Simulation summary

Compound; Symmetry; Theory; Electron effective mass m* [mₑ]
Ca₃In₂O₆; No. 139; PBEsol; 0.30